DFT results

When a 2D slab of TaMoSe4 (Pm, No. 6) (layer number N = 1) is calculated with optPBE-vdW, the near-Fermi-level density of states (DOS, window half-width ≈ 0.2 eV) is 0.583 states/eV per atom.

We ran revPBE0 on Mo substituting for Zn in chalcopyrite ZnSnAs2 (I-42d) (1 in 8) and found that its calculated largest gap near E_F is 0.854 eV and its calculated E_LUMO − E_HOMO is 0.854 eV. In experiments on undoped ZnSnAs2 (I-42d), the band gap is 0.73 eV.

We ran HSE on the (100) surface of YAgSe2 (P-42_1m, No. 113) (d_slab = 6.6 Å) and found that its calculated smallest direct gap is 3.308 eV.

When BaCaCdPAs (Cmc2_1, No. 36) is calculated with HSE12s, the calculated smallest direct gap is 1.583 eV.

When a F-on-O substitution (FO) (1-fold site) in SrCaS2O8 (P-3m1, No. 164) (1 in every 24 substituted) is calculated with r²SCAN, the net μ_spin per cell is 1 μ_B and the highest spin magnetic moment among all atomic sites is 0.242 μ_B.

When BaSr2Te3 (C2/c, No. 15) is calculated with r²SCAN, the bulk modulus is 33 GPa.

When an In-on-Bi substitution (InBi) in RbK2BiI6 (R3, No. 146) (1 in every 4 substituted) is calculated with HSE, the calculated largest gap near E_F is 2.966 eV and the calculated E_LUMO − E_HOMO is 2.966 eV.

When a Sb-on-Ta substitution (SbTa) in TaNb2MoS8 (P-6m2, No. 187) (1 in every 4 substituted) is calculated with DFT-LDA, the near-Fermi-level density of states (DOS, window half-width ≈ 0.4 eV) is 0.509 states/eV per atom and the highest spin magnetic moment among all atomic sites is 0.000 μ_B.

We ran GGA-PBEsol on MgNi4P2 (R-3m, No. 166) and found that its lowest q = 0 optical phonon frequency ν_opt (minus sign if imaginary) is 94.66 cm-1.

We ran r2SCAN+D3(BJ)-ATM on the (001) surface of ScCu2Si (Cmcm) (9.5 Å film) and found that its vacuum work function is 4.0 eV.

We ran r²SCAN on a neutral Sn vacancy (4-fold site) in SnSi3C (Cm) (30-atom cell, from the pure elements) and found that its E_f is -0.4 eV.

When a neutral missing Al atom (VAl) (next to 4 Cu and 4 Rh) in Rh3CuAl4 (Pmmm, No. 47) (32-atom supercell) is calculated with r²SCAN, the near-Fermi-level density of states (DOS, window half-width ≈ 0.4 eV) is 0.380 states/eV per atom.

When a Ge-on-S substitution (GeS) (site 1 of 3) in wurtz-stannite AgCd2GaS4 (1 in every 16 substituted) is calculated with GW (G0W0@r2SCAN) (remark: doubtful), the calculated largest gap near E_F is 1.013 eV. In the lab, undoped AgCd2GaS4 (orthorhombic, Pmn21) shows an optical gap of 2.15 eV (300 K).

When a 2D slab of InSbO3 (R-3, No. 148) (2L) is calculated with MS0, the electron affinity (EA) is 2.2 eV.

When the (10-10) surface of MnAl6Si2 (P-62m, No. 189) (d_slab = 5.9 Å) is calculated with r²SCAN, the magnetization M is 0.2 Bohr magnetons per atom.

When a neutral Ni interstitial in Ti6NiBi2 (P31m) (27-atom cell) is calculated with GGA-PBEsol, the near-Fermi-level density of states (DOS, window half-width ≈ 0.4 eV) is 0.924 states/eV per atom.

When the (001) surface of Na4SnSe4 (P-421c) (7.3 Å film) is calculated with r²SCAN, the electron affinity (EA) is 3.7 eV.

We ran HSE on CoNi6Ge (P-6m2, No. 187) (middle one of the dopant pairs) and found that its highest spin magnetic moment among all atomic sites is 2.212 μ_B.

We ran DFT-LDA on a Se-on-Cu substitution (SeCu) in 3R beta-CuCNS (1 in every 16 substituted) (remark: doubtful) and found that its net μ_spin per cell is 0.004 μ_B and its highest spin magnetic moment among all atomic sites is 0.000 μ_B.

We ran HSE on a neutral Al-on-Ti antisite (next to 2 Al and 10 Ti) in Ti7Al (Fm-3m) (32-atom cell, Ti-rich) (remark: doubtful: it includes the strain energy of another functional's geometry) and found that its E_f is -0.5 eV.

We ran r²SCAN on a Zn-on-Cu substitution (ZnCu) in ZrCuSi (Pnma, No. 62) (1 in every 8 substituted) and found that its lattice parameter a is 6.518 Å, its unit cell dimension b is 3.924 Å, its unit cell dimension c is 7.280 Å, its doped-site bond distance d_avg, averaged over the 4 nearest neighbours is 2.488 Å and its lattice volume change on a per-atom basis is 0.562 %.

When a Ba-on-Cs substitution (BaCs) in CsRb3Cu2P2 (Pm, No. 6) (1 in every 4 substituted) is calculated with PET-MAD-S 1.6 (machine-learned potential), the ΔE_sub is -0.4 eV.

When a neutral missing Zr atom (VZr) (site 1 of 3) in HfZr3Ta2N6 (Cm, No. 8) (36-atom supercell) is calculated with r²SCAN, the near-Fermi-level density of states (DOS, window half-width ≈ 0.4 eV) is 0.269 states/eV per atom.

We ran TM on A15 V3Ir and found that its near-Fermi-level density of states (DOS, window half-width ≈ 0.4 eV) is 0.797 states/eV per atom.